tetragonal SrPtSi₃ (space group I4mm) was studied in r²SCAN, where its bulk modulus equals 106 GPa. Within r²SCAN, rhombohedral Li₄Pd₃Ga(0001) (space group R3m) is found to have a surface energy of 0.79 J/m2. Within RPBE, trigonal YHf₂N₃(101̄2) (space group P3̄m1) (remark: on (10−12), next to N and Y) is found to have a barrier to splitting gaseous H2 in RPBE of 0.49 eV, a transition-state energy for splitting H2 in RPBE of 0.49 eV and an energy of H2's fragments side by side in RPBE of 0.11 eV. orthorhombic ZnPdPt₂O₆ (space group Cmmm) was studied in r²SCAN, where its density equals 9.80 g/cm³, its energy above competing phases equals -34 meV/atom and its cohesive energy equals 4.26 eV/atom. Within r²SCAN+rVV10, against HSE06's band edges, As_S in monoclinic SrSI (space group C2/m) is found to have a defect's donor level, below the conduction-band bottom of 2.49 eV, a defect's acceptor level, above the valence-band top of 1.88 eV and a defect's deepest level, from the nearer band edge of 1.80 eV. LiNbO3-type ZnSnO₃ was studied in r²SCAN, where its mean linear thermal expansion at 300 K in the full quasi-harmonic approximation by r2SCAN equals 7.5 10⁻⁶/K, its share of the positive part of the expansion at 300 K that modes with a negative Grüneisen parameter cancel, by r2SCAN equals 0.00 %, its lowest thermal expansion in any direction at 300 K by r2SCAN equals 6.6 10⁻⁶/K and its highest thermal expansion in any direction at 300 K by r2SCAN equals 8.7 10⁻⁶/K. Within r²SCAN, tetragonal YAu₂(001) (space group I4/mmm) (slab: large) is found to have an adsorption energy of O by r2SCAN of -1.09 eV. trigonal LaMnSbO₆ (space group P312) was studied in r²SCAN, where its volume equals 13.2 Å³/atom. Within HSE06+D3, monoclinic Ag₂ZnP₂S₆ (space group C2/c) is found to have a magnetic moment of 0.00 μB/atom. Within HSE06+D3, stannite-type CuZn₂InSe₄ is found to have a magnetic moment of 0.00 μB/atom. Within r²SCAN, rhombohedral SrCa₆O(PO₄)₄ (space group R3̄m) is found to have a bulk modulus of 99 GPa. Within r²SCAN+U, Mn3SiO4F2 (space group Pnma) is found to have a volume of 12.1 Å³/atom. Within r²SCAN, cubic K₂NaAlF₆ (space group Fm3̄m) is found to have a bulk modulus of 54 GPa. Within r²SCAN, LaMg11Ni (space group C2/m) is found to have a magnetic moment of 0.00 μB/atom. cubic ScHfRu₂ (space group Fm3̄m) was studied in r²SCAN, where its shear modulus equals 88 GPa and its Young's modulus equals 228 GPa. tetragonal CdZnSi₂As₄ (space group I4̄) was studied in r²SCAN, where its volume equals 22.7 Å³/atom. Within r²SCAN+rVV10, orthorhombic Ti₄Zn₃Al (space group Pmmm) is found to have a volume of 15.4 Å³/atom. Within PBEsol, tin dissolved at low concentration in hexagonal YSi₂ (space group P6/mmm) is found to have a heat of solution of Sn of 1.04 eV, a heat of solution of Sn at saturation of 1.04 eV and a change of volume by one atom of Sn of 15.1 Å³. Within r²SCAN+rVV10, orthorhombic TbBiCl₆ (space group Amm2) is found to have a formation energy of -1.98 eV/atom. Within PBEsol, Ti₅Si₂C₃ MAX phase is found to have a bulk modulus of 189 GPa. Within r²SCAN, hexagonal GdCuPb (space group P6₃/mmc) is found to have a density of 10.28 g/cm³, an energy above competing phases of 67 meV/atom, a cohesive energy of 4.00 eV/atom and a states at Fermi level of 0.23 per eV per atom. Zr27Ti26C54P (space group P-1) (no spin) was studied in r²SCAN, where its volume equals 11.6 Å³/atom. Within PBEsol, the (321) surface of Nb3Sb (space group Pm-3n) is found to have a surface energy of 2.30 J/m2. Within r²SCAN with the RPA's correction, a neutral N vacancy in LiEu4B3N6 (space group Im-3m) is found to have an energy of a vacancy of N with the RPA's correction of 3.37 eV.